Simulation summary

GGA-PBEsol gives a random distribution of Ru on the W sublattice of W (tungsten) (No. 229) (3.0 for every 100 atomic sites of the perfect crystal) a ρ of 19.5 g/cc and a relative volume difference from the pristine crystal with the same number of sites (uncertain by 0.5 percentage points or more) of -0.4 %.
GGA-PBEsol predicts that randomly placed Ti atoms on Rh sites in Rh (Fm-3m) (5.8 per 100 lattice sites) has a ρ of 12.2 g/cc and a relative volume difference from the pristine crystal with the same number of sites (uncertain by 0.5 percentage points or more) of 0.5 %.